PBEsol gives Li2Si in R-3m a ρ(300 K) of 17.6 μΩ-cm. PET-OMAD-S (machine-learned potential) gives ordered Mg₀.₄Zn₀.₆Se in I-4m2 a cell volume per atom of 23.8 Å³/atom. PET-MAD-S 1.6 (machine-learned potential) predicts that InCd₃La₆ in Pmm2 has a GH of 17.09 GPa, a modulus of elasticity (Hill average) of 45.65 GPa, a ν (Hill average) of 0.336, a longitudinal sound velocity vl (polycrystalline) of 3.151 km/s, a polycrystalline transverse sound velocity of 1.568 km/s and a θD^el of 167.3 K. PBEsol gives SnAu₂Sb in R-3m (biaxial ε∥ = -1.5%, (11-20) plane) a cell volume per atom of 22.3 Å³/atom.